Calculated properties

Q: What does GGA-PBEsol give for Sc3Si5/Si (1/3 In in plane 1, doping 3 × 10²⁰ cm⁻³)?
A: The work of separation is 2.79 J/m² and the Fermi level's depth in the slab's own bands is 0.00 eV.

Task: estimate the GGA-PBEsol result for TiN on 2.75 nm HfO2 and 0.4 nm SiO2, cap plane with 1 La and 1 Sc, oxygen plane with 3 vacant, contact plane with 4 vacant.
Answer: work of separation 7.84 J/m²

Q: What does GGA-PBEsol give for the TiC/HfO2 (1.8 nm)/SiO2 (0.7 nm) stack with 1 Si in the cap plane, 2 N in the O plane and 4 Hf in the contact plane?
A: The work of separation is 7.10 J/m².

Q: What does GGA-PBEsol give for NiSi2 on Si, type A, doped to 3 × 10²⁰ cm⁻³?
A: The work of separation is 2.60 J/m² and the Fermi level's depth in the slab's own bands is 0.00 eV.

Task: estimate the GGA-PBE result for Ru (10-12) twin with Ge and Si.
Answer: work of separation 4.65 J/m², embrittling potency 0.832 eV per solute, segregation energy of the least bound solute -1.09 eV and boundary expansion 0.737 Å

Q: What does GGA-PBE give for the SiO2(0.7 nm)/HfO2(2.3 nm)/ZrN heterostructure having 2 Al and 1 Zr in its capping plane, 3 atom(s) missing from its oxygen plane, 4 missing from its contact plane and 2 O incorporated in its second plane?
A: The work of separation is 6.01 J/m².

Task: estimate the GGA-PBE result for the Σ7(21-30) grain boundary in ruthenium with segregated hafnium.
Answer: work of separation 5.07 J/m², segregation energy -2.03 eV per solute, embrittling potency -0.352 eV per solute and segregation energy of the least bound solute -2.03 eV

Q: What does PBE give for Cu Σ5(310) GB + B + V?
A: The work of separation is 2.95 J/m², the segregation energy is -1.04 eV per solute and the embrittling potency is -0.382 eV per solute.